Sr2CuRhO6 in I4/m by r2SCAN => average phonon frequency ⟨ω⟩ 287 1/cm, Debye temperature ΘD based on the mean phonon frequency ⟨ω⟩ 551 K, maximum phonon gap 0 1/cm, energy of zero-point lattice vibrations 53.4 meV/atom, cV(298 K) 0.475 J/g·K
AgMnSnSe4 in Imma by r2SCAN => mean vibrational wavenumber of the Ag sublattice 85 1/cm, mean vibrational wavenumber of the Mn sublattice 167 1/cm, mean vibrational wavenumber of the Sn sublattice 118 1/cm, mean vibrational wavenumber of the Se sublattice 135 1/cm